Computed values

We ran DFT-PBEsol on atomic chlorine adsorbed on the (111) surface of copper (Fm3̄m, #225) (surface: vicinal (557) (no reconstruction), step: type A (close-packed, square microfacet), terrace width: 12.4 Å, coverage: 1 Cl per 7.6 Å of step, site: terrace-center hcp, coordination: 3 terrace Cu) (remark: converged only to about 0.04 eV) and found that its ΔΦ relative to the clean surface is 0.09 eV.